Calculated properties

According to ωB97M-V//ωB97X-D3(BJ), the gas-phase dissociation CoCl2(thf)⁻ (in loosely held pieces) → CoCl2⁻ + THF (thf: tetrahydrofuran) (remark: not checked against measurements) has a fragmentation energy at 0 K of 0.30 eV. At the PBEsol at r²SCAN's lattice level, B replacing C complexed with B replacing Si (BC–BSi) in 3C-SiC in #216 (3C polytype, charge -1, C3v symmetry, local vibrational mode: the 2nd highest of 2, 2-fold degenerate, in a phonon gap) (remark: its lab check passed, but had no case like this) shows a harmonic frequency ω of 716 cm^-1. At the transition-state theory on r²SCAN+rVV10 level, the etch step (*NH)2(*O)Si(OH) + HF(g) + HF(g) → (*NH)2SiF(OH) + *OH + HF(g) (HF breaking the Si-O back bond, with a second HF as the proton's relay) on amorphous Si2N2O with 1.7 NH2, 3.4 OH and 3.4 NH per nm² (at the Si that starts bonded to O at 1.62, O at 1.66, N at 1.70 and N at 1.73 Å, whose 1.66 Å bond breaks, 1.18 nm² cell) (remark: this method missed its lab check on barriers; a higher saddle may lie on the way; a lower path may exist; its edge-sharing tetrahedra may be unusually reactive; one patch of a glass that a learned potential made; one site of one small amorphous model; the surface is metastable, as it has a lower form) shows a log₁₀ of the surface reaction rate constant k (s⁻¹) from the adsorbed state at 25 °C of -32.2, a log₁₀ of the surface reaction rate constant k (s⁻¹) from the adsorbed state at 250 °C of -12.9 and a log₁₀ of the surface reaction rate constant k (s⁻¹) from the adsorbed state at 600 °C of -2.7. According to r2SCAN, S replacing O complexed with a Cu interstitial (S_O–Cu_i) in baddeleyite-type HfO2 (q = +1, 3-fold coordinated O site, host O–Hf bond lengths 2.04–2.14 Å) has a net Bader charge of one oxygen atom located 2.8 Å from the center of the defect, for the lower-valued of 2 kinds of site there of -1.36 e, a q_Bader(O) for one atom 2.8 Å from the defect center (higher of 2 distinct values at this distance) of -1.30 e, a Bader effective charge of an individual O atom at a distance of 3.0 Å from the defect center of -1.30 e, a Bader effective charge of an individual O atom at a distance of 3.4 Å from the defect center of -1.29 e, a Bader effective charge of an individual O atom at a distance of 3.5 Å from the defect center of -1.35 e and a Bader effective charge of an individual O atom at a distance of 3.6 Å from the defect center of -1.30 e. At the RPBE at r²SCAN's lattice level, O replacing F complexed with Y replacing Ca (OF–YCa) in fluorite CaF2 (charge 0, C3v symmetry, local vibrational mode: the 2nd highest of 2, 2-fold degenerate) (remark: may lie within the host's longitudinal optical band) shows a harmonic frequency ω of 454 cm^-1. At the r²SCAN ΔSCF on r²SCAN+rVV10 geometries level, an N atom (in C7H11HfN; bonded to 2 C and Hf, and to Zr of the surface) of the adsorbed product of the step O-H* + O-Hf(C5H5)(NMe2)2* → (O)2Hf(C5H5)(NMe2)* + HNMe2 (earlier: HfCp(NMe2)3 binds at O-H and loses NMe2 as HNMe2) on hydroxylated (001) surface of monoclinic ZrO2 with 7.5 bridging OH groups per nm² (surface coverage 0.93 nm⁻²) (remark: not checked against measurements; the product may have lower forms) shows a N 1s CLS referenced to N bonded to 2 C and Hf in free CpHf(NMe2)3, average of 3 like atoms of -0.04 eV, an initial-state component of the N 1s core-level shift (CLS) with respect to N bonded to 2 C and Hf in the free HfCp(NMe2)3 molecule, averaged over the 3 such atoms of 0.95 eV and a relaxation contribution to the N 1s BE shift relative to N bonded to 2 C and Hf in the free HfCp(NMe2)3 molecule, a mean over 3 such atoms of -0.99 eV. At the r2SCAN level, interfacial P in the Mo(110)/N-TaN(0001) coincidence interface (N-terminated TaN, WC structure type) (substitutional at the Mo site under greatest compression, 1.05 nm² per solute, 15:14 supercell matching, rotation 0.4°, in-plane strain in TaN of 1.4% and -0.7%) (remark: not checked against measurements; an idealized interface, with no sites tried inside the TaN) shows a segregation energy from substitutional solution in bulk molybdenum (negative when the solute is bound) of 1.17 eV. According to r²SCAN+rVV10//rev-vdW-DF2, NiI2* dissociation to NiI* and I* on NiSi(010) with mixed Ni/Si termination (indexed with b < a < c) (remark: this method puts whole depositions too far uphill) has an energy of reaction with all species adsorbed separately of -0.29 eV.